Relaxed structures from a DFT study of interstitial Ti in YAl3N4 (Cm)

They can include metastable forms and reference structures, such as a clean host or a free molecule. Learned potentials proposed many of the starting structures, and made any amorphous part.

A periodic cell (Al27N36TiY9, charge +4), relaxed in DD-RSH-CAM:
73
Lattice="0 -9.8123 0 9.1326 0 5.0285 -8.6343 -4.9061 5.0669" pbc="T T T"
Y 0.221 -6.614 0.135
Y 0.107 -3.234 0.096
N -0.602 -8.435 1.047
N 2.288 -9.73 1.271
N 0.047 -4.888 1.354
N 0.116 -1.457 1.428
Ti 2.725 -8.077 2.133
Al 1.79 -4.894 2.052
Al 1.926 -1.719 2.071
Al 0.45 -9.49 2.211
Al -1.374 -4.878 2.518
Al -1.404 -1.668 2.507
Al -1.632 -8.09 2.56
N 4.455 -8.13 2.987
N -1.04 -9.725 3.466
N -1.227 -6.549 3.479
N 4.919 -4.881 3.54
N -1.26 -3.242 3.516
N 4.795 -1.645 3.463
N 1.413 -8.28 3.7
N 1.308 -11.389 3.911
N 1.289 -4.914 3.897
N -4.72 -13.063 4.003
N -4.611 -9.803 4.009
N 6.907 -9.765 4.037
N 7.162 -6.582 4.038
N -4.694 -6.47 4.02
N 7.334 -3.188 4.042
Al -5.586 -11.404 4.372
Al 0.443 -6.567 4.357
Al -5.659 -4.865 4.403
Al 0.41 -3.243 4.406
Al -5.505 -8.157 4.483
Al 6.291 -1.717 4.639
Al 0.499 -9.826 4.69
Al 6.443 -4.805 4.677
Y 3.245 -4.878 4.968
Y 3.235 -1.618 5.012
Y -2.793 -13.034 5.142
Y -2.639 -9.823 5.093
Y 3.477 -8.176 5.063
Al 6.869 -8.186 5.063
Y -2.754 -6.515 5.1
N -6.199 -11.407 6.225
N 3.372 -6.511 6.309
N 3.435 -3.255 6.322
N -2.248 -11.42 6.412
N 3.343 -9.801 6.366
N -2.505 -8.179 6.41
N 0.214 -6.589 6.425
N -2.313 -4.883 6.355
N 0.288 -3.241 6.405
N -5.819 -8.194 6.541
N 6.013 -11.431 6.61
N 0.196 -9.742 6.554
N 6.033 -4.875 6.61
N 5.826 -8.129 6.663
Al -0.563 -4.885 6.758
Al -0.565 -11.456 7.132
Al 4.984 -9.833 7.201
Al -0.814 -8.137 7.18
Al 4.976 -6.437 7.204
Al 5.049 -3.267 7.186
Al 1.933 -6.57 7.413
Al 1.966 -3.242 7.409
Al 1.903 -9.75 7.507
Al -3.932 -8.2 7.566
Al -3.194 -4.878 7.925
Al -3.124 -11.435 7.974
N 1.957 -4.888 8.319
N 1.909 -11.422 8.383
N 2.012 -8.134 8.507
Y 0.36 -5.139 9.717

A periodic cell (Al27N36TiY9, charge +3, net moment 1 μB), relaxed in DD-RSH-CAM with forces of up to 0.19 eV/Å left:
73
Lattice="0 -9.8123 0 9.1326 0 5.0285 -8.6343 -4.9061 5.0669" pbc="T T T"
Y 0.222 -6.583 0.14
Y 0.099 -3.225 0.096
N -0.584 -8.399 1.075
N 0.025 -4.862 1.368
N 0.085 -1.462 1.443
Ti 2.772 -8.047 2.01
Al 1.785 -4.873 2.046
Al 1.903 -1.716 2.059
Al 0.485 -9.441 2.255
Al -1.393 -4.871 2.529
Al -1.417 -1.657 2.521
Al -1.626 -8.091 2.582
N 4.561 -8.146 3.079
N -1.079 -9.747 3.481
N -1.251 -6.533 3.494
N 4.931 -4.886 3.543
N -1.278 -3.24 3.535
N 4.834 -1.645 3.475
N 1.299 -8.312 3.73
N 1.304 -11.399 3.922
N 1.288 -4.928 3.9
N -4.72 -13.059 4.032
N -4.62 -9.794 3.975
N 6.99 -9.785 4.032
N 7.189 -6.578 4.05
N -4.693 -6.483 3.998
N 7.336 -3.208 4.041
Al -5.599 -11.381 4.356
Al 0.423 -6.591 4.359
Al -5.659 -4.887 4.406
Al 0.407 -3.252 4.412
Al -5.508 -8.159 4.47
Al 6.326 -1.718 4.646
Al 0.47 -9.83 4.698
Al 6.453 -4.81 4.681
Y 3.308 -8.173 4.939
Y 3.251 -4.878 4.965
Y 3.25 -1.615 4.996
Y -2.674 -9.832 5.095
Al 6.859 -8.191 5.063
Y -2.77 -6.518 5.11
Y -2.781 -13.042 5.175
N -6.21 -11.31 6.17
N 3.341 -9.779 6.323
N 3.373 -6.533 6.271
N -6.372 -4.895 6.29
N 3.438 -3.25 6.318
N -2.242 -11.415 6.423
N -2.501 -8.186 6.403
N 0.214 -6.605 6.432
N -2.3 -4.9 6.37
N 0.279 -3.254 6.41
N -5.814 -8.181 6.541
N 6.006 -11.432 6.607
N 0.193 -9.752 6.567
N 6.022 -4.876 6.61
N 5.86 -8.132 6.682
Al -0.556 -4.905 6.811
Al -0.558 -11.457 7.146
Al 4.978 -9.802 7.166
Al -0.812 -8.15 7.182
Al 4.97 -6.468 7.176
Al 5.044 -3.264 7.193
Al 1.942 -6.582 7.394
Al 1.964 -3.244 7.393
Al 1.914 -9.748 7.487
Al -3.914 -8.198 7.578
Al -3.096 -11.46 8.007
Al -3.154 -4.863 7.961
N 1.972 -4.898 8.287
N 1.9 -11.425 8.36
N 2.007 -8.139 8.504
Y 0.434 -5.087 9.772

A periodic cell (Al27N36TiY9, charge +2, net moment 2 μB), relaxed in DD-RSH-CAM with forces of up to 0.14 eV/Å left:
73
Lattice="0 -9.8123 0 9.1326 0 5.0285 -8.6343 -4.9061 5.0669" pbc="T T T"
Y 0.056 -3.353 0.03
N 0.133 -1.658 1.284
N 0.165 -8.12 1.459
N 0.193 -5.006 1.479
Al 1.837 -1.645 2.046
Al 2.02 -8.272 2.055
Al 2.058 -4.824 2.06
Al -1.571 -8.374 2.209
Al -3.593 -6.565 2.224
Al -1.549 -4.764 2.24
Al -1.338 -1.657 2.425
N -1.76 -6.587 2.818
Ti 0.266 -6.556 2.951
N 4.707 -8.2 3.3
N 4.711 -4.904 3.297
N -1.25 -9.808 3.375
N -1.243 -3.317 3.382
N 4.733 -1.646 3.444
N -4.63 -9.841 3.947
N -4.509 -6.555 3.909
N 1.219 -1.643 3.896
N 1.355 -8.126 3.977
N 1.389 -4.967 3.967
N -4.626 -3.267 3.95
Al 6.308 -8.204 4.319
Al 6.313 -4.904 4.319
Al 0.387 -9.785 4.429
Al -5.442 -8.169 4.444
Al -5.442 -4.938 4.445
Al 0.396 -3.327 4.427
Al -5.54 -11.461 4.454
Al 6.338 -1.646 4.474
Y -2.709 -9.811 5.033
Y -2.398 -6.547 4.997
Y -2.705 -3.293 5.037
Y 3.143 -1.66 4.976
Y -8.574 -14.681 5.089
Y 3.419 -8.244 5.081
Y 3.436 -4.882 5.085
Al 1.086 -6.548 5.241
N 2.726 -6.561 6.129
N -2.536 -11.456 6.337
N 5.833 -8.287 6.311
N 5.861 -4.84 6.324
N 3.291 -9.897 6.373
N -2.535 -8.153 6.352
N -2.542 -4.947 6.358
N 3.304 -3.232 6.378
N -5.815 -11.458 6.51
N 0.098 -9.803 6.496
N -5.776 -8.135 6.486
N -5.791 -4.962 6.487
N 0.101 -3.306 6.494
N 6.021 -1.653 6.5
N 0.04 -6.552 6.794
Al -0.844 -11.459 7.082
Al 4.977 -9.917 7.109
Al 4.989 -3.204 7.114
Al -0.881 -8.205 7.191
Al -0.884 -4.9 7.192
Al -4.016 -11.462 7.439
Al 1.855 -9.828 7.493
Al -4.001 -8.132 7.455
Al -4.012 -4.971 7.455
Al 1.861 -3.294 7.492
Al 1.835 -6.561 7.684
N 1.96 -11.468 8.501
N 2.046 -8.212 8.549
N 2.05 -4.909 8.544
N -1.39 -14.71 9.041
N -1.441 -11.459 8.96
N -1.39 -8.207 9.041
Y 0.459 -11.467 10.053

A periodic cell (Al27N36TiY9, charge +1, net moment 3 μB), relaxed in DD-RSH-CAM with forces of up to 0.19 eV/Å left:
73
Lattice="0 -9.8123 0 9.1326 0 5.0285 -8.6343 -4.9061 5.0669" pbc="T T T"
N 0.142 -1.639 1.282
N 0.186 -8.136 1.437
N 0.188 -4.951 1.436
Al 1.845 -1.637 2.043
Al 2.024 -8.288 2.076
Al 2.026 -4.799 2.075
Al -1.526 -8.324 2.237
Al -3.588 -6.542 2.208
Al -1.527 -4.758 2.236
Al -1.326 -1.635 2.425
N -1.802 -6.54 2.754
Ti 0.322 -6.541 2.926
N 4.721 -8.191 3.292
N 4.721 -4.892 3.293
N -1.241 -9.791 3.381
N -1.241 -3.292 3.381
N 4.739 -1.636 3.444
N -4.493 -6.544 3.902
N 1.222 -1.637 3.895
N -4.62 -9.832 3.953
N 1.444 -8.198 3.978
N 1.443 -4.89 3.978
N -4.621 -3.252 3.951
Al 6.311 -8.197 4.327
Al 6.313 -4.889 4.326
Al 0.409 -9.767 4.416
Al -5.427 -8.152 4.444
Al -5.426 -4.935 4.442
Al 0.408 -3.32 4.416
Al -5.54 -11.449 4.465
Al 6.342 -1.636 4.472
Y -2.699 -9.802 5.029
Y -2.311 -6.542 4.955
Y 9.086 -6.543 5.004
Y -2.7 -3.288 5.028
Y 3.141 -1.636 4.967
Y -8.574 -14.677 5.08
Y -8.579 -8.223 5.077
Y 3.437 -8.227 5.086
Y 3.437 -4.865 5.086
Al 1.051 -6.544 5.232
N 2.697 -6.545 6.114
N -2.534 -11.451 6.328
N 5.845 -8.283 6.305
N -2.531 -8.135 6.338
N -2.532 -4.953 6.34
N 5.846 -4.802 6.303
N 3.303 -9.887 6.38
N 3.305 -3.202 6.378
N -5.821 -11.45 6.521
N 0.099 -9.794 6.508
N -5.766 -8.124 6.482
N -5.769 -4.962 6.478
N 0.1 -3.292 6.508
N 6.028 -1.636 6.495
N 0.052 -6.544 6.841
Al -0.848 -11.449 7.091
Al 4.994 -9.898 7.109
Al 4.995 -3.187 7.109
Al -0.884 -8.193 7.193
Al -0.884 -4.894 7.194
Al -4.017 -11.448 7.435
Al -3.995 -8.12 7.445
Al -3.997 -4.965 7.446
Al 1.865 -9.816 7.497
Al 1.867 -3.272 7.495
Al 1.845 -6.544 7.687
N 1.959 -11.45 8.512
N 2.066 -8.199 8.545
N 2.066 -4.888 8.543
N -1.392 -14.702 9.038
N -1.444 -11.449 8.964
N -1.394 -8.194 9.037

A periodic cell (Al27N36TiY9), relaxed in DD-RSH-CAM with forces of up to 0.17 eV/Å left:
73
Lattice="0 -9.8123 0 9.1326 0 5.0285 -8.6343 -4.9061 5.0669" pbc="T T T"
Y 0.034 -3.344 0.047
Y 0.034 -9.743 0.05
N 0.179 -1.638 1.293
N 0.327 -5.045 1.449
N 0.329 -8.04 1.452
Al 2.297 -8.204 1.725
Al 2.299 -4.882 1.723
Al 1.891 -1.636 2.045
Al -1.34 -1.636 2.417
Al -1.321 -8.188 2.5
Al -1.323 -4.897 2.499
Ti 0.908 -6.539 2.849
N -1.232 -9.847 3.409
N 4.763 -8.197 3.382
N 4.762 -4.89 3.384
N -1.233 -3.238 3.409
N 4.765 -1.637 3.414
N -1.244 -6.544 3.507
N -4.579 -9.769 3.808
N -4.69 -6.54 3.783
N -4.579 -3.313 3.807
N 1.296 -1.638 3.945
N 7.221 -9.781 4.025
N 7.221 -3.309 4.023
Al -5.445 -11.447 4.176
Al -5.504 -8.171 4.308
Al -5.505 -4.91 4.308
N 0.844 -8.046 4.444
N 0.839 -5.044 4.444
Al 6.32 -8.161 4.482
Al 6.32 -4.928 4.482
Al 6.358 -1.638 4.48
Al 0.305 -9.805 4.567
Al 0.303 -3.284 4.568
Y 3.02 -8.124 4.804
Y 3.017 -4.961 4.804
Y -2.731 -9.814 5.03
Y -2.876 -6.546 5.007
Y -2.732 -3.275 5.03
Y 3.242 -1.636 5.011
Al 0.081 -6.547 5.128
N -5.642 -11.45 6.082
N 3.34 -9.725 6.245
N 3.298 -6.543 6.246
N 3.34 -3.361 6.245
N -2.501 -8.155 6.349
N -2.503 -4.936 6.347
N -2.549 -11.451 6.363
N -5.668 -8.092 6.369
N -5.671 -4.993 6.368
N 6.007 -1.637 6.438
N 6.085 -8.155 6.47
N 6.085 -4.931 6.471
N 0.055 -13.044 6.596
N 0.054 -9.857 6.594
Al 5.059 -9.755 6.998
N 0.023 -6.543 6.954
Al 5.023 -6.542 6.981
Al 5.058 -3.33 6.998
Al -0.889 -11.451 7.174
Al -0.882 -8.224 7.25
Al -0.882 -4.864 7.25
Al 1.875 -9.791 7.392
Al 1.876 -3.291 7.393
Al -4.013 -11.449 7.495
Al -3.919 -8.157 7.51
Al 1.907 -6.541 7.521
Al -3.92 -4.929 7.509
N 2.042 -11.445 8.316
N 1.973 -8.212 8.483
N 1.971 -4.869 8.485
N -1.401 -11.451 9.045
Y 0.6 -11.449 9.968

A periodic cell (Al27N36TiY9, charge -1, net moment 1 μB), relaxed in DD-RSH-CAM with forces of up to 0.19 eV/Å left:
73
Lattice="0 -9.8123 0 9.1326 0 5.0285 -8.6343 -4.9061 5.0669" pbc="T T T"
N 0.167 -1.638 1.296
N 0.322 -8.11 1.443
N 0.321 -4.981 1.439
Al 2.279 -8.24 1.736
Al 2.28 -4.848 1.735
Al 1.883 -1.638 2.034
Al -1.343 -1.639 2.421
Al -1.301 -8.208 2.5
Al -1.302 -4.881 2.499
Ti 0.924 -6.541 2.83
N -1.25 -9.861 3.429
N 4.783 -8.209 3.391
N 4.782 -4.879 3.392
N -1.25 -3.228 3.43
N 4.764 -1.638 3.407
N -1.218 -6.545 3.473
N -4.582 -9.773 3.801
N -4.66 -6.54 3.773
N -4.581 -3.307 3.799
N 1.29 -1.636 3.948
N 7.216 -9.789 4.017
N 7.239 -6.543 4
N 7.218 -3.299 4.014
Al -5.464 -11.447 4.176
Al -5.489 -8.164 4.304
Al -5.489 -4.917 4.305
Al 6.331 -8.165 4.49
N 0.832 -8.082 4.499
N 0.83 -5.006 4.498
Al 6.33 -4.922 4.489
Al 6.356 -1.637 4.478
Al 0.294 -9.816 4.583
Al 0.295 -3.271 4.581
Y 3.012 -8.128 4.79
Y 3.01 -4.953 4.791
Y -2.752 -13.083 5.045
Y -2.75 -9.817 5.046
Y -2.834 -6.544 4.98
Y 3.244 -1.638 5.004
Y -8.591 -14.654 5.085
Y -8.592 -8.242 5.085
Al 0.143 -6.544 5.136
N -5.685 -11.452 6.06
N 3.336 -9.734 6.245
N 3.31 -6.542 6.24
N 3.336 -3.351 6.248
N -5.658 -8.075 6.338
N -2.502 -8.149 6.342
N -5.661 -5.013 6.337
N -2.502 -4.94 6.341
N -2.575 -11.45 6.389
N 6.003 -1.637 6.433
N 6.09 -8.165 6.471
N 6.091 -4.922 6.472
N 0.041 -13.03 6.615
N 0.04 -9.869 6.613
Al 5.056 -9.755 6.994
N 0.025 -6.542 6.962
Al 5.037 -6.542 6.972
Al 5.056 -3.329 6.994
Al -0.907 -11.45 7.201
Al -0.882 -8.223 7.241
Al -0.881 -4.862 7.242
Al 1.869 -9.793 7.39
Al 1.868 -3.288 7.392
Al -4.064 -11.45 7.515
Al -3.92 -8.156 7.505
Al 1.918 -6.541 7.507
Al -3.92 -4.932 7.504
N 2.028 -11.443 8.316
N 1.996 -8.204 8.465
N 1.996 -4.877 8.466
Y 0.611 -11.458 10.008

A periodic cell (Al27N36TiY9, charge -2, net moment 2 μB), relaxed in DD-RSH-CAM with forces of up to 0.13 eV/Å left:
73
Lattice="0 -9.8123 0 9.1326 0 5.0285 -8.6343 -4.9061 5.0669" pbc="T T T"
Y 0.055 -3.386 0.032
N 0.174 -1.647 1.285
N 0.346 -8.055 1.546
N 0.337 -5.023 1.517
Al 2.298 -4.897 1.731
Al 2.279 -8.314 1.823
Al 1.883 -1.629 2.03
Al -1.321 -1.649 2.416
Al -1.305 -8.188 2.512
Al -1.328 -4.896 2.498
Ti 0.874 -6.517 2.86
N -1.218 -9.857 3.409
N 4.816 -8.16 3.402
N 4.782 -4.883 3.386
N -1.276 -3.249 3.43
N 4.774 -1.647 3.408
N -1.281 -6.536 3.523
N -4.663 -6.557 3.746
N -4.566 -9.779 3.811
N -4.578 -3.314 3.767
N 7.231 -9.792 4.048
N 7.221 -3.295 4.021
N 1.243 -1.73 3.952
Al -5.445 -11.463 4.198
Al -5.492 -8.171 4.297
Al -5.5 -4.923 4.256
Al 0.345 -9.807 4.536
Al 6.357 -8.156 4.49
N 0.819 -8.037 4.51
N 0.819 -5.05 4.499
Al 6.34 -4.919 4.479
Al 6.368 -1.636 4.482
Al 0.273 -3.307 4.582
Y 3.022 -8.138 4.781
Y 3.008 -4.935 4.785
Y -2.778 -13.085 5.046
Y 3.2 -11.4 4.956
Y -2.711 -9.803 5.02
Y -2.905 -6.522 5.035
Y -8.556 -14.611 5.106
Al 0.07 -6.545 5.156
N -5.617 -11.494 6.105
N 3.306 -6.514 6.226
N -5.654 -5.028 6.217
N 3.332 -3.316 6.213
N 3.349 -9.72 6.255
N -2.495 -8.151 6.346
N -5.653 -8.102 6.341
N -2.551 -11.434 6.353
N -2.53 -4.917 6.387
N 6.019 -1.635 6.437
N 6.098 -8.156 6.472
N 6.082 -4.923 6.455
N 0.036 -13.04 6.616
N 0.057 -9.863 6.604
Al 5.064 -9.762 6.993
N 0.005 -6.537 6.978
Al 5.028 -6.543 6.96
Al 5.048 -3.311 6.968
Al -0.895 -11.445 7.174
Al -0.876 -8.224 7.252
Al -0.9 -4.858 7.273
Al 1.879 -9.783 7.403
Al 1.874 -3.283 7.387
Al -4.016 -11.443 7.496
Al -3.916 -8.164 7.506
Al 1.909 -6.536 7.494
Al -3.987 -4.907 7.54
N 2.061 -11.439 8.311
N 1.984 -4.88 8.431
N 1.996 -8.186 8.46
N -1.401 -11.436 9.034
Y 0.597 -11.451 9.936

A periodic cell (Al27N36TiY9, charge -4, net moment 2 μB), relaxed in DD-RSH-CAM with forces of up to 0.13 eV/Å left:
73
Lattice="0 -9.8123 0 9.1326 0 5.0285 -8.6343 -4.9061 5.0669" pbc="T T T"
Y 0.081 -3.06 0.113
N -0.131 -1.302 1.367
N 0.319 -7.905 1.459
N 0.292 -4.733 1.534
Al 2.443 -8.02 1.7
Al 2.189 -3.924 1.991
Al 1.49 -1.439 2.25
Al -1.528 -11.322 2.545
Al -1.31 -8.142 2.585
Al -1.37 -4.786 2.567
Ti 0.932 -6.349 2.864
N 4.817 -8.279 3.435
N 4.839 -1.721 3.404
N -1.322 -6.461 3.531
N 4.899 -5.005 3.458
N -1.372 -3.146 3.524
N -4.654 -9.936 3.581
N -1.464 -9.732 3.599
N -4.682 -6.606 3.719
N -4.603 -3.49 3.653
N 7.229 -9.818 4.023
Al -5.356 -11.606 4.109
N 1.013 -11.266 4.137
N 7.335 -6.606 4.082
N 7.285 -3.337 4.091
Al -5.404 -8.311 4.221
Al -5.497 -5.011 4.297
Al 6.352 -8.196 4.517
N 0.771 -8.04 4.476
Al 6.406 -4.977 4.534
Al 6.385 -1.668 4.502
N 0.786 -4.944 4.569
Y 2.955 -8.169 4.747
Y 3.017 -4.998 4.727
Al 0.193 -3.215 4.67
Al 0.103 -9.719 4.762
Y 3.122 -1.735 4.82
Y -8.464 -11.208 5.045
Y -8.596 -14.423 5.083
Y -2.931 -13.083 5.143
Y -2.946 -6.712 5.089
Al 0.057 -6.515 5.13
Y -3.092 -9.903 5.215
N -4.937 -11.807 5.896
N -4.878 -8.495 5.988
N 3.306 -9.847 6.109
N 3.31 -6.613 6.211
N 3.3 -3.374 6.17
N -2.506 -5.011 6.343
N -2.26 -8.25 6.4
N -5.731 -4.961 6.432
N 5.963 -1.683 6.412
N -2.355 -11.493 6.46
N 6.073 -8.198 6.453
N 6.089 -4.954 6.457
N 0.094 -13.082 6.711
N 0.177 -9.879 6.768
Al 5.023 -9.837 6.875
Al 5.029 -3.388 6.915
N 0.084 -6.557 6.985
Al 5.037 -6.581 6.957
Al -0.77 -11.475 7.277
Al -0.732 -8.268 7.329
Al -0.872 -4.902 7.258
Al 1.987 -9.878 7.431
Al 1.905 -3.365 7.408
Al -3.915 -11.532 7.509
Al -3.755 -8.297 7.521
Al 1.952 -6.598 7.509
Al -3.924 -4.997 7.532
N 2.072 -11.559 8.404
N 2.021 -8.27 8.503
N 1.999 -4.965 8.485

A periodic cell (Al27N36TiY9, charge +2), relaxed in DD-RSH-CAM with forces of up to 0.24 eV/Å left:
73
Lattice="0 -9.8123 0 9.1326 0 5.0285 -8.6343 -4.9061 5.0669" pbc="T T T"
N 0.145 -1.639 1.279
N 0.18 -8.119 1.491
N 0.181 -4.968 1.483
Al 1.85 -1.637 2.042
Al 2.046 -8.26 2.068
Al 2.047 -4.826 2.066
Al -1.604 -8.357 2.213
Al -1.606 -4.732 2.21
Al -1.336 -1.639 2.415
N -1.703 -6.543 2.811
Ti 0.159 -6.541 2.857
N 4.718 -8.198 3.312
N 4.717 -4.891 3.311
N -1.245 -9.792 3.375
N -1.245 -3.299 3.374
N 4.756 -1.638 3.439
N -4.606 -9.83 3.947
N -4.553 -6.539 3.946
N -4.607 -3.251 3.946
N 1.226 -1.635 3.893
N 1.357 -8.086 3.97
N 1.356 -4.997 3.967
Al 6.315 -8.197 4.341
Al 6.314 -4.885 4.34
Al -5.517 -11.447 4.446
Al 0.387 -9.775 4.422
Al 0.386 -3.309 4.422
Al -5.442 -8.176 4.466
Al -5.444 -4.907 4.465
Al 6.355 -1.635 4.474
Y -2.492 -6.544 4.932
Y -2.688 -9.8 5.045
Y -2.688 -3.29 5.045
Y 3.161 -1.638 4.962
Y -8.561 -14.664 5.084
Y -8.564 -8.234 5.079
Y 3.373 -8.212 5.054
Al 0.793 -6.543 5.129
Y 3.372 -4.875 5.054
N -2.529 -11.451 6.346
N 5.861 -8.276 6.312
N -2.498 -8.123 6.348
N -2.499 -4.966 6.349
N 5.859 -4.808 6.312
N 3.305 -9.869 6.355
N 3.308 -6.544 6.37
N 3.304 -3.219 6.354
N -5.814 -11.449 6.516
N 0.113 -9.794 6.487
N -5.767 -8.139 6.497
N -5.77 -4.946 6.495
N 0.112 -3.292 6.487
N 6.026 -1.636 6.487
N 0.205 -6.543 6.856
Al -0.837 -11.448 7.091
Al 4.991 -9.89 7.094
Al 5.138 -6.541 7.113
Al 4.99 -3.194 7.093
Al -0.842 -8.186 7.189
Al -0.842 -4.899 7.189
Al -4.002 -11.451 7.453
Al 1.878 -9.818 7.489
Al -3.973 -8.123 7.459
Al -3.974 -4.967 7.458
Al 1.877 -3.272 7.488
Al 2.002 -6.546 7.668
N 1.979 -11.45 8.496
N 2.07 -8.216 8.542
N 2.065 -4.873 8.543
N -1.426 -11.447 8.971
N -1.374 -8.193 9.032
N -1.37 -4.889 9.033
Y 0.478 -11.45 10.048

A periodic cell (Al27N36TiY9, net moment 2 μB), relaxed in DD-RSH-CAM:
73
Lattice="0 -9.8123 0 9.1326 0 5.0285 -8.6343 -4.9061 5.0669" pbc="T T T"
N 0.166 -1.631 1.29
N 0.334 -8.111 1.416
N 0.326 -4.964 1.424
Al 2.216 -8.272 1.611
Al 2.258 -4.785 1.762
Al 1.874 -1.64 2.042
Al -1.336 -1.638 2.42
Al -1.3 -8.206 2.477
Al -1.297 -4.875 2.488
Ti 0.957 -6.519 2.793
N -1.222 -9.844 3.411
N 4.717 -8.196 3.364
N 4.762 -4.884 3.383
N -1.238 -3.232 3.424
N 4.748 -1.64 3.414
N -1.177 -6.557 3.457
N -4.587 -9.792 3.85
N -4.644 -6.536 3.795
N -4.601 -3.302 3.833
N 1.29 -1.645 3.945
N 7.181 -9.786 3.987
N 7.202 -6.548 3.974
N 7.205 -3.3 4.01
Al -5.475 -11.452 4.24
Al -5.483 -8.159 4.321
Al -5.491 -4.928 4.308
N 0.956 -8.09 4.395
Al 6.297 -8.166 4.463
N 0.846 -5.019 4.484
Al 6.312 -4.918 4.484
Al 6.337 -1.64 4.475
Al 0.331 -9.817 4.552
Al 0.304 -3.279 4.575
Y 3.017 -4.939 4.813
Y 3.076 -8.134 4.884
Y -2.712 -9.814 5.032
Y -2.801 -6.545 4.975
Y -2.74 -3.272 5.032
Y 3.236 -1.64 5.014
Y -8.602 -8.226 5.075
Al 0.179 -6.575 5.097
N -5.711 -11.481 6.186
N 3.346 -9.752 6.286
N -5.656 -8.054 6.339
N -2.507 -8.149 6.341
N 3.318 -6.52 6.271
N -2.521 -4.939 6.336
N 3.332 -3.344 6.273
N -2.565 -11.449 6.365
N -5.673 -5.011 6.385
N 6.007 -1.637 6.446
N 6.077 -8.168 6.463
N 6.089 -4.918 6.48
N 0.046 -13.035 6.614
N 0.05 -9.855 6.591
N 0.026 -6.564 6.925
Al 5.064 -9.777 7.027
Al 5.048 -6.53 6.99
Al 5.052 -3.32 7.015
Al -0.9 -11.449 7.176
Al -0.893 -8.225 7.243
Al -0.889 -4.873 7.212
Al 1.869 -9.797 7.415
Al 1.865 -3.287 7.417
Al -4.02 -11.438 7.498
Al -3.931 -8.151 7.497
Al 1.912 -6.543 7.517
Al -3.936 -4.94 7.499
N 2.017 -11.44 8.37
N 2.003 -8.202 8.473
N 1.986 -4.886 8.484
Y 0.552 -11.441 10.004
Y 0.494 -14.671 10.091

A periodic cell (Al27N36TiY9, charge -2), relaxed in DD-RSH-CAM with forces of up to 0.17 eV/Å left:
73
Lattice="0 -9.8123 0 9.1326 0 5.0285 -8.6343 -4.9061 5.0669" pbc="T T T"
N 0.161 -1.639 1.302
N 0.353 -8.076 1.541
N 0.356 -5.015 1.535
Al 2.274 -8.204 1.711
Al 2.279 -4.879 1.715
Al 1.86 -1.639 2.034
Al -1.325 -1.641 2.417
Al -1.288 -8.209 2.501
Al -1.29 -4.882 2.497
Ti 0.866 -6.537 2.786
N -1.245 -9.859 3.435
N 4.778 -8.218 3.387
N 4.778 -4.876 3.389
N -1.244 -3.234 3.433
N 4.742 -1.641 3.418
N -1.216 -6.545 3.49
N -4.578 -9.763 3.798
N -4.646 -6.539 3.782
N -4.579 -3.316 3.799
N 7.2 -9.811 4.013
N 7.201 -3.271 4.006
N 1.29 -1.636 3.962
Al -5.459 -11.445 4.167
Al -5.491 -8.158 4.305
Al -5.493 -4.923 4.306
Al 6.351 -8.171 4.474
N 0.852 -8.07 4.5
N 0.853 -5.02 4.496
Al 6.352 -4.913 4.473
Al 6.354 -1.636 4.482
Al 0.297 -9.809 4.588
Al 0.297 -3.278 4.586
Y 3.022 -8.129 4.798
Y 3.023 -4.952 4.799
Y -2.746 -13.084 5.044
Y -2.745 -9.819 5.044
Y -2.831 -6.544 4.994
Y 3.235 -1.637 5.03
Y -8.587 -14.595 5.073
Y -8.588 -8.298 5.07
Al 0.136 -6.544 5.128
N -5.639 -11.447 6.047
N 3.327 -6.541 6.244
N 3.336 -9.722 6.256
N 3.332 -3.358 6.263
N -2.578 -11.452 6.375
N -2.514 -8.151 6.35
N -5.659 -8.09 6.35
N -5.668 -4.996 6.354
N -2.515 -4.939 6.351
N 5.994 -1.637 6.442
N 6.098 -8.163 6.471
N 6.097 -4.922 6.47
N 0.03 -13.036 6.606
N 0.028 -9.862 6.604
N 0.014 -6.541 6.946
Al 5.06 -9.749 6.995
Al 5.052 -6.541 6.975
Al 5.056 -3.334 6.996
Al -0.915 -11.45 7.18
Al -0.889 -8.216 7.246
Al -0.889 -4.868 7.25
Al 1.858 -9.78 7.416
Al 1.855 -3.305 7.426
Al -4.065 -11.453 7.509
Al -3.934 -8.156 7.511
Al 1.914 -6.545 7.503
Al -3.936 -4.938 7.511
N 2.059 -11.441 8.286
N 2.009 -8.177 8.457
N 2.009 -4.916 8.456
N -1.444 -11.448 9.019
Y 0.568 -11.452 9.887
